Simulation summary

Task: estimate the r2SCAN meta-GGA result for In at the Σ5 symmetric tilt grain boundary on the (210) plane with [001] tilt axis in fcc Ir (replacing the least crowded iridium atom, one solute atom for every 0.83 nm²) (remark: this method missed its lab check).
Answer: energy of the segregated solute minus that of the solute on a substitutional site in bulk Ir -1.13 eV

Q: What does r2SCAN meta-GGA give for Zr segregant at the Ti-terminated Ir(111)/TiN(111) coincidence interface (solute occupying the most open Ir site, one per 1.02 nm², surface cells matched 16:13, rotated by 13.9°, TiN strained 0.8% and 0.8%) (remark: not checked against measurements; an idealized interface, with no sites tried inside the TiN)?
A: The energy of the segregated solute minus that of the solute on a substitutional site in bulk Ir is 1.65 eV.